DFT results

1. zirconium monotelluride (ZrTe) in #216: PET-OMat-S (machine-learned potential) energy per atom referenced to the I41md structure 816.1 meV/atom